Simulation summary

[r2SCAN+rVV10] tetragonal CdBeTe2(102) slab (I-42d), outermost layer Te, subsurface Cd2Be2Te2, from the bulk band edges: E_vac − E_CBM = 3.21 eV